Calculated properties

| compound | system | method | remark | net growth per cycle (GPC) of Ni at 100 °C [atoms/nm²] | net growth per cycle (GPC) of Ni at 200 °C [atoms/nm²] | net growth per cycle (GPC) of Ni at 300 °C [atoms/nm²] | net growth per cycle (GPC) of Ni at 400 °C [atoms/nm²] |
|---|---|---|---|---|---|---|---|
| thermal ALD of Ni on Ni(111) from Ni(EtCp)2, then chd | doses: 10 Pa for 2 s then 100 Pa for 10 s, with 5 s purges, chd: 1,3-cyclohexadiene | a mean-field microkinetic model on rev-vdW-DF2 (worse than guessing on published processes) | this model missed its lab check; the model has no sink for the precursor's carbon, so any that stays limits growth; no growth of Ni, with solid C favoured; that may be false, as this functional puts deposition too far uphill | 0.00 | 0.00 | 0.00 | 0.00 |